Computed values

one F atom replacing one O atom in amorphous Ga-Zn oxide (Ga:Zn atomic ratio 1:2), at an O site originally bonded to Ga at 1.77 Å, Zn at 1.90 Å, Zn at 1.96 Å | r²SCAN (remark: a learned potential made the glass; not checked against measurements; one site in one model; the ion has left its site, so it's more like an interstitial near a neutral vacancy) | (+/-) defect level below the bottom of the conduction band -0.65 eV
an O vacancy in amorphous In-Sn oxide (In:Sn = 1:1), mean over sites | DD-PBE0 (remark: a learned potential made the glass; not checked against measurements; some of its traps are shallow in r2SCAN, and may ionise in a larger cell) | (2+/0) defect level below the bottom of the conduction band -0.09 eV | thermodynamic transition level ε(+2/0) measured downwards from the CBM, after any downhill hop in each charge state -0.21 eV | thermodynamic +2/0 transition level measured down from the CBM, both charges on a single site 0.17 eV